Computed values

Crystal & Symmetry & Case & Theory & Remark & Result \\
\hline
surface reaction CH3N(CH3)CH2CH2NCH3_ads → CH3N(CH3)CH2CHNCH3_ads + H_ads on NiSi(111), Ni/Si termination & - & - & harmonic transition-state theory on rev-vdW-DF2 & this method missed its lab check on barriers & log10 of the forward rate constant in s⁻¹ (200 °C) 1.9; log10 of the forward rate constant in s⁻¹ (300 °C) 3.9; log10 of the forward rate constant in s⁻¹ (400 °C) 5.2; log10 of the backward rate constant in s⁻¹ (300 °C, per site at unit coverages) -0.6 \\
gas-phase reaction iPr-dad → CH3CH(CH3)NCHCHNH + CH3CHCH2 & - & iPr-dad: 1,4-diisopropyl-1,4-diazabutadiene & ωB97M(2)//PBE0-D3(BJ) & not checked against measurements & reaction enthalpy at 298 K 97.0 kJ/mol \\
baddeleyite-type HfO2 & - & vacant oxygen site, charge -1, spin 1/2, on the O site with 4 Hf at a mean 2.20 Å, about C1 symmetry, nucleus: Hf with 6 O at 2.05 to 2.25 Å, 3.39 Å from the atom with the most spin & DFT-HSE06 & - & net spin on the atom (in its Voronoi cell) 0.077 electrons; net s spin on the atom (in its PAW sphere) 0.002 electrons; net p spin on the atom (in its PAW sphere) 0.003 electrons; net d spin on the atom (in its PAW sphere) 0.041 electrons \\
clean W(110) & - & ordered monolayer of the amine C12H27N (R-NH2 → RNH2*, R = dodecyl) & rev-vdW-DF2 & this kind of calculation missed its lab check & packing density with the lowest energy per molecule (out of 3.54, 4.04 and 4.72) 3.54 molecules/nm² \\
neutral Mo atom interacting with a neutral Tl atom in vacuum & - & lowest electronic state found, head-on collision, by centre-of-mass energy & scalar-relativistic LDA & not checked against measurements & distance of closest approach (at 300 eV) 0.984 Å; distance of closest approach (at 1000 eV) 0.741 Å; distance of closest approach (at 3000 eV) 0.541 Å \\
interstitial Ir in amorphous Zr41Si11N48 & - & relaxed from the largest voids, mean over sites & DFT-r2SCAN & a learned potential made the glass & Bader charge of Ir (at rest) -1.54 e; Bader volume of Ir (at rest) 25.6 Å³; magnetic moment of Ir (at rest) 0.0 μB; distance from Ir to its nearest atom (at rest) 2.19 Å \\
InGaZnO4 & P2/m & interstitial O, with its cations ordered, net spin 1 μB at charge -1 and 0 μB at charge -2 & DD-r2SCAN & one charge is never the lowest (negative U); such values missed their lab check & emission width at 0 K (hole capture at charge -2) 0.41 eV \\
neutral Be atom interacting with a neutral Lu atom in vacuum & - & lowest electronic state found, spin-unrestricted & scalar-relativistic CCSD(T) & unlike r2SCAN's & net number of unpaired spins (0.3 Å apart) 1; net number of unpaired spins (0.35 Å apart) 1; net number of unpaired spins (2.2 Å apart) 1 \\
atomic N adsorbed on Si(100)-(2×1), with one F on each dimer atom & - & coverage 0.85 per nm² & RPBE-D3//r2SCAN+rVV10 & not checked against measurements; the gap nearly closes, so it's sensitive to the cell and method; a bond of the surface opens & adsorption energy (negative if bound) -5.26 eV; adsorption energy (against half a free N2 molecule) -0.21 eV \\
SiCl adsorbed on Si-precovered Mo(110) with 16.9 Si atoms per nm² & - & 1.12 nm² cell & optB88-vdW//rev-vdW-DF2 & the same calculation in rev-vdW-DF2 missed its lab check on clean surfaces; the surface itself rearranges; an adsorbed state may be short-lived & change in adsorption energy from the clean surface (positive if weaker) 1.30 eV \\
BH3 over a complete fcc-hollow H adlayer on Ru(0001) & - & coverage 0.99 per nm², intact & RPBE & not checked against measurements; counts from the monomer, though the vapour can be largely dimers; a bond of the surface opens & adsorption energy (negative if bound) -1.02 eV \\
AlPtZr & P-62c & r2SCAN structure & r2SCAN + Boltzmann transport with a constant mean free path & not checked against measurements & transverse orbital magnetoresistance Δρ/ρ (averaged over three axes, with field times mean free path at 100 T nm) 2.1 %; transverse orbital magnetoresistance Δρ/ρ (averaged over three axes, with field times mean free path at 1000 T nm) 68 %; longitudinal orbital magnetoresistance Δρ/ρ (averaged over three axes, with field times mean free path at 100 T nm) 1.0 %; longitudinal orbital magnetoresistance Δρ/ρ (averaged over three axes, with field times mean free path at 1000 T nm) 22 % \\